Simulation summary

r2SCAN+rVV10 with HSE06 band edges run on orthorhombic GeS2 (Fdd2, no. 43), As atom occupying a Ge lattice site, at (0, 0, 0), Wyckoff 8a finished: ε(+1/0) − Ev = 1.59 eV, donor ionization energy (+1/0) = 1.93 eV, acceptor ionization energy (0/-1) = 1.99 eV, Ec − ε(0/-1) = 1.54 eV
PBE0 run on beta-Si3N4 (P63/m, no. 176), pair made of a C atom occupying a N lattice site and a Hf atom occupying a Si lattice site (remark: some electrons of C_N–Hf_Si(-2) may be the host's own) finished: ε(-1/-2) − Ev = 5.76 eV